Simulation summary

| formula | space group | case | method | electronic density of states near the Fermi level (within about 0.4 eV) [states/eV per atom] | spin polarization near EF [%] | net spin magnetisation per cell [Bohr magnetons] | maximum site-projected spin moment [Bohr magnetons] |
|---|---|---|---|---|---|---|---|
| Nb1 O8 V3 | Pmm2, no. 25 | N incorporated on the O sublattice (site 1 of 6), 12.5% N | vdW-DF-cx | 0.348 | 19.38 | 0.761 | 0.614 |